## Zn2In4Se7S in R3m
r2SCAN results
net magnetic moment: 0.0 μB per atom

## Co3Pt7Ga2 in Immm
r2SCAN results
formation energy: -0.3 eV per atom

## HgZn7S8 in P3m1
r2SCAN+rVV10 results
density: 4.73 g/cm³
energy above competing phases: 18 meV/atom
cohesive energy: 3.19 eV/atom

## NaSr5Ni6Ir2Zn2Si2 in P-3m1
r2SCAN+rVV10 results
bulk modulus: 44 GPa

## ZnSiN2 in P-42c, (101) face
r2SCAN results
surface energy: 2.7 J/m²

## Ta4SeS in P4/nmm, (001) surface
r2SCAN+D4 results
surface energy: 0.2 J/m²

## Tc3Ge5 in P-4n2
r2SCAN results
volume: 15 Å³ per atom

## MgPt2Al2 in P-3m1
HSE06 results
computed band gap: 0.0 eV